{"formula": "MnBeZn2O4", "sg": "I-42m", "case": "-1.6% uniaxial strain along [110]", "xc": "PET-OMat-S (machine-learned potential)", "softest optical mode frequency at q = 0 (negative if unstable) [cm⁻¹]": 141.8}